{"compound": "parallel bilayer of GaSe-type AlS in AbbA AbbA stacking", "system": "sites lettered from the bottom, anions in capitals", "method": "DFT (LDA)", "remark": "not checked against measurements", "energy relative to AbbA BccB stacking [meV per unit cell]": 45.23, "interlayer spacing between the facing atomic planes [Å]": 3.712}
{"compound": "bilayer of GaSe-type Ga2SSe (S-Ga-Ga-Se from the bottom) on GaS in AbbA AbbA stacking", "system": "sites lettered from the bottom, anions in capitals, strained to a common lattice", "method": "HSE06-D3(BJ) on r2SCAN+rVV10 geometries", "remark": "not checked against measurements; sensitive to the layer spacing, which this method didn't relax", "energy relative to AbbA BccB stacking [meV per unit cell]": 94.56}
{"compound": "parallel bilayer of GaSe-type AlSe on GaSe midway between AbbA BccB and AbbA CaaC stacking", "system": "sites lettered from the bottom, anions in capitals, strained to a common lattice", "method": "rev-vdW-DF2", "remark": "not checked against measurements; sensitive to the choice of valence shells", "energy relative to AbbA BccB stacking [meV per unit cell]": 13.57, "interlayer spacing between the facing atomic planes [Å]": 3.362}
{"compound": "a bilayer of GaSe-type GaInSe2 (Se-Ga-In-Se from the bottom) on GaSe-type GaInSe2 (Se-In-Ga-Se from the bottom) in AbbA AbbA stacking", "system": "sites lettered from the bottom, anions in capitals", "method": "DFT (LDA)", "remark": "not checked against measurements", "energy relative to AbbA BccB stacking [meV per unit cell]": 73.82, "interlayer spacing between the facing atomic planes [Å]": 3.829}
{"compound": "bilayer of GaSe-type GaInS2 (S-Ga-In-S from the bottom) on GaSe midway between AbbA BccB and AbbA CaaC stacking", "system": "sites lettered from the bottom, anions in capitals, strained to a common lattice", "method": "rev-vdW-DF2", "remark": "not checked against measurements; sensitive to the choice of valence shells", "energy relative to AbbA BccB stacking [meV per unit cell]": 16.33, "interlayer spacing between the facing atomic planes [Å]": 3.259}